Task: estimate the HSE06+D3(BJ) result for monoclinic V2CdCl6 [C2/m] (remark: not the ground state).
Answer: mean electron mass 0.53 electron masses